4H-carborundum, B dopant on a Si site neighboring a Mg dopant on a Si site, Si_k–Si_k site pair, M(q = +1) = 2 μ_B, M(q = 0) = 3 μ_B by HSE06 (remark: the spin is unsure) → (+/0) defect level above the top of the valence band 0.32 eV, (+/0) defect level below the bottom of the conduction band 2.82 eV
MgZn$_{3}$Se$_{4}$ [P$\bar{4}$3m, #215], Sb dopant on a Mg site, ordered phase of the alloy by DD-RSH-CAM → (3+/2+) defect level above the top of the valence band 0.54 eV, (3+/2+) defect level below the bottom of the conduction band 2.83 eV, (2+/+) defect level above the top of the valence band 0.97 eV, (2+/+) defect level below the bottom of the conduction band 2.40 eV, (+/0) defect level above the top of the valence band 2.40 eV, (+/0) defect level below the bottom of the conduction band 0.97 eV
cubic zinc(II) sulfide, Al dopant on a Zn site neighboring a S vacancy, ground-state configuration in each charge state by HSE06 (remark: the pair may not be bound; not checked against measurements) → (+/−) defect level above the top of the valence band 2.58 eV, dε(+1/-1)/dP, referenced to the VBM -35 meV/GPa, pressure coefficient of the depth of the (+1/-1) charge transition level below the conduction band edge 98 meV/GPa
YAG (Y3Al5O12) [Ia-3d], Ir on Y's site by G0W0 from r²SCAN + r²SCAN relaxation energies (remark: spin-orbit coupling matters here, and is left out; less sure for a partly filled d or f shell; the host's gap may be too narrow; not converged with the cell's size; not checked against measurements) → (2+/+) defect level above the top of the valence band 2.00 eV, (−/2−) defect level above the top of the valence band 4.71 eV
Ga$_{3}$AlP$_{4}$ [P$\bar{4}$3m, #215], Mo dopant on an Al site, ordered phase of the alloy by DD-RSH-CAM (remark: less sure for a partly filled d or f shell) → (+/0) defect level above the top of the valence band 1.18 eV, (+/0) defect level below the bottom of the conduction band 1.19 eV, (0/−) defect level above the top of the valence band 1.70 eV, (0/−) defect level below the bottom of the conduction band 0.68 eV
alpha-Al2O3 [R-3c], N on O's site next to a vacancy of O, net spin 1 μB at charge +2 and 0 μB at charge +1, in a metastable form at charge +2 by DD-r²SCAN → (2+/+) defect level above the top of the valence band 2.85 eV, (2+/+) defect level below the bottom of the conduction band 7.30 eV
cubic boron monoarsenide [F$\bar{4}$3m, #216], C dopant on an As site neighboring a B vacancy, ground-state configuration in each charge state by DD-r²SCAN (remark: the spin is unsure; not checked against measurements) → (0/−) defect level above the top of the valence band 0.55 eV, dε(0/-1)/dP, referenced to the VBM 2 meV/GPa, pressure coefficient of the depth of the (0/-1) charge transition level below the conduction band edge -8 meV/GPa
Aurivillius-phase SBT [Cmc2$_{1}$, #36], Cu dopant on a Bi site by G0W0 from r²SCAN + r²SCAN relaxation energies (remark: less sure for a partly filled d or f shell; the host's gap is unsure; a doubtful quasiparticle; not converged with the cell's size; not checked against measurements) → (−/2−) defect level above the top of the valence band 4.24 eV
hexagonal La2O3 [P-3m1], N on O's site, net spin 0 μB at charge +1 and 1 μB at charge 0, in a metastable form at charge +1 by HISS (remark: one charge is never the lowest (negative U); a lower electronic state was found; the host itself traps this carrier about as well; this method missed its lab check) → (+/0) defect level above the top of the valence band 0.52 eV, (+/0) defect level below the bottom of the conduction band 5.37 eV
alpha-quartz silicon dioxide, Al dopant on a Si site neighboring a C dopant on a Si site, spin state with total moment 2 μB for defect charge +1 and 1 μB for defect charge 0 by r2SCAN (remark: this method missed its lab check) → (+/0) defect level above the top of the valence band 0.03 eV, (+/0) defect level below the bottom of the conduction band 6.58 eV
wurtzite gallium(III) nitride, Fe dopant on a Ga site neighboring a Ga vacancy, spin state with total moment 5 μB for defect charge -1 and 6 μB for defect charge -2 by r2SCAN (remark: may be a broken-symmetry spin state; the spin is unsure; this method missed its lab check) → (−/2−) defect level above the top of the valence band 1.53 eV, (−/2−) defect level below the bottom of the conduction band 0.83 eV
diamond-cubic germanium [Fd$\bar{3}$m, #227], substitutional S impurity, ground-state configuration in each charge state by r2SCAN → (+/0) defect level above the top of the valence band 0.36 eV, dε(+1/0)/dP, referenced to the VBM -18 meV/GPa, pressure coefficient of the depth of the (+1/0) charge transition level below the conduction band edge 64 meV/GPa [lab value: Ge (Fd-3m): defect level below the conduction band 0.3 eV (for S, donor (+/0), substitutional)]